zinc-blende ZnS, kelvin: 1200
functional: lattice Monte Carlo
equilibrium solubility of the Mg compound in the host phase: 28.1 %
proportion of host dissolved in the neighbouring rock salt (RS) phase: 0.1 %
ΔG_sol per solute formula unit (dilute limit, without the ideal mixing entropy): 181 meV